W₂AlB₂ (P4/mbm, No. 127) by r²SCAN → calculated E_gap 0.00 eV
defect chalcopyrite CdAl₂Te₄ by HSE06+D3 → calculated E_gap 2.47 eV
Rh2Ge3O10 (C2/m) by r²SCAN → V/N 10.1 A^3/atom
(1 0 0) ZrMo₃ surface (Pm-3n, No. 223) by r²SCAN → work function 3.81 eV
10^20.7 cm⁻³ Ge-doped AlSb from growth at 900 °C and anion share 0 by HSE (33% exact exchange) defect energies in mass action (remark: in holes, at the solubility limit) → log10 of the maximum achievable doping in cm⁻³ 19.94
KHgF₃ (Pnma, No. 62) by r²SCAN → density 5.73 g/cm3, energy above the convex hull of competing phases -2 meV per atom, E_coh per atom 2.96 eV per atom
Ti–VO pair (threefold O site) in polar-phase HfO₂ for Δμ(O) = −2 eV by VASP (PBEsol, Makov-Payne) → trap depth of the first electron 1.90 eV, first-electron relaxation energy 0.816 eV, defect correlation energy U 0.583 eV, E_binding 0.506 eV
Nd₂TeS₂ (P-3m1, No. 164) by r²SCAN+rVV10 → formation energy from the elements -2.19 eV per atom